At the transition-state theory on ωB97M-V//r2SCAN+rVV10 level, the reaction SiH3* → SiH* + H2(g) (elimination from an adsorbed fragment; the group's H leaves with one of its own H atoms) at the two atoms of one dimer (Ge-SiH3 and Ge-H) on H/Ge(001)-(2×1), H-covered everywhere but the reaction site (cell cross-section 2.56 nm² parallel to the surface) (remark: not checked against measurements) shows a log10 of the rate constant in s⁻¹ at 300 °C of -5.9, a log10 of the rate constant in s⁻¹ at 400 °C of -3.0 and a log10 of the rate constant in s⁻¹ at 500 °C of -0.9.
At the transition-state theory on ωB97M-V//r2SCAN+rVV10 level, the reaction Si2H6(g) → SiH3* + SiH3* (dissociative adsorption; SiH3 goes to the Si atom and SiH3 to the C atom) at the two atoms of one dimer (bare Si and bare C) on otherwise H-covered Si(001)-2×1 (2.36 nm² cell) (remark: r2SCAN+rVV10 missed its lab check on barriers) shows a log₁₀ of the first-order rate constant for reaction from the adsorbed state, in s⁻¹, at 800 °C of 9.2 and a log₁₀ of the first-order rate constant for reaction from the adsorbed state, in s⁻¹, at 1000 °C of 9.6.
According to transition-state theory on r2SCAN+rVV10, the reaction O-SiH2(NEt2)* → O-SiH2(NHEt)* + CH2=CH2 (alkene elimination; following O-H* + SiH2(NEt2)2 → O-SiH2(NEt2)* + HNEt2; the grafted Si is bonded to one O of the surface) on alpha-cristobalite SiO2 (101) surface, single silanol coverage 4.9 /nm² (cell cross-section 1.63 nm² parallel to the surface) (remark: not checked against measurements) has a log10 of the rate constant in s⁻¹ at 100 °C of -12.8, a log10 of the rate constant in s⁻¹ at 200 °C of -7.3, a log10 of the rate constant in s⁻¹ at 300 °C of -3.8 and a log10 of the rate constant in s⁻¹ at 400 °C of -1.3.
According to transition-state theory on r2SCAN+rVV10, the etch step (*Si)GeF3 + HF(g) + H2O(g) → *SiH + GeF4(g) + H2O(g) (HF breaking the last Ge-Si back bond, with H2O as the proton's relay) on Si(111) with one H on each top Si atom (simulation cell with a 1.15 nm² cross-section parallel to the surface) (remark: this method missed its lab check on barriers) has a log10 of the first-order rate constant in s⁻¹ for reaction of the adsorbed reactant at 25 °C of -17.4, a log10 of the first-order rate constant in s⁻¹ for reaction of the adsorbed reactant at 250 °C of -5.2 and a log10 of the first-order rate constant in s⁻¹ for reaction of the adsorbed reactant at 600 °C of 1.3.